Computed values

rutile WO2 [P42/mnm] by DFT-r2SCAN → density of states at the Fermi level 0.234 states/eV per atom
La2Ru3Fe3Si4 [P2/m], -1% uniaxial strain along [010] by DFT-PBE (remark: doubtful) → energy relative to the unstrained cell 0.594 meV/atom
trigonal InAl₂N₂As [P3m1] by PW91 → volume 16.5 Å³ per atom
trigonal TaNbN₂ [P321], +0.75% [1-100] uniaxial strain by DFT-PBEsol → volume 11.3 Å³ per atom
tin diselenide, sheet, +3% in-plane biaxial strain by PET-OMAD-S (machine-learned potential) → energy relative to the unstrained cell 16.43 meV/atom, mean in-plane stress, positive in tension 1.961 N/m
SC16 gallium arsenide by PET-OMat-S (machine-learned potential) → Vickers hardness (empirical estimate) 5.460 GPa, longitudinal speed of sound in a polycrystal 4.366 km/s, transverse speed of sound in a polycrystal 2.570 km/s, elastic Debye temperature 302.9 K; vs measured: GaAs (F-43m): longitudinal speed of sound 5.2 km/s (293 K), transverse speed of sound 3.35 km/s (single crystal, 300 K, piezoelectrically active shear mode), Debye temperature 360 K (300 K); GaAs (cubic, F-43m): Knoop hardness 750 kgf/mm² (298 K)
rhombohedral Li₃Ru₃PdO₈ [R-3m] by SCAN (remark: doubtful: it includes the strain energy of another functional's geometry) → formation energy -1.27 eV per atom
orthorhombic KScZr₂O₆ [Amm2] by r2SCAN0 → computed smallest direct gap 6.668 eV